Simulation summary

NH-covered TiN(111) with one group on every site that the next nitrogen layer would occupy, reaction MoF6 → MoF5* + F*, cell footprint 0.93 nm²; rev-vdW-DF2//r²SCAN+rVV10 (remark: not checked against measurements); ΔE, separated reactants → adsorbed products, annealed surface: -0.87 eV